Calculated properties

1. VHf2S3Te3 (P3m1, trigonal): r²SCAN+rVV10 mean atomic volume 25.0 Å³/atom
2. Ga2ZnMgBa (I-4m2, tetragonal), -1% uniaxial strain along [110]: r²SCAN+D3(BJ) mean atomic volume 23.1 Å³/atom
3. InHgBr (F-43m, cubic): r2SCAN mean atomic volume 35.2 Å³/atom
4. PtMgSi (P4/nmm, tetragonal): PBEsol mean atomic volume 16.9 Å³/atom